| Crystal | Symmetry | System | Functional | Electronic density of states near the Fermi level (within about 0.4 eV) [states/eV per atom] | Spin polarisation near the Fermi level [%] | Total magnetization of the cell [μB] | Highest spin magnetic moment among all atomic sites [μB] |
|---|---|---|---|---|---|---|---|
| WAl4 | P1 | Fe substituting for Al (site 5 of 7), 1 in 24 | vdW-DF-C09 | 0.385 | -4.26 | 2.827 | 2.349 |